First-principles data

Within hybrid DFT (HSE06), a defect pair of interstitial O and a S substitutional on C in 4H-SiC [P63mc, hexagonal] (4H polytype, charge +1, spin 1/2, on the quasi-cubic site of C, about C1 symmetry, nucleus: Si with 1 O at 1.78 Å and 4 C at 1.90 to 1.95 Å, 1.9 Å from the atom with the most spin) (remark: this charge is never the stable one) is found to have a N↑ − N↓ in the atom's Voronoi cell of -0.008 electrons, a s-projected spin magnetization within the atom's PAW sphere of -0.002 electrons and a p-orbital spin population in the atom's PAW sphere of -0.005 electrons.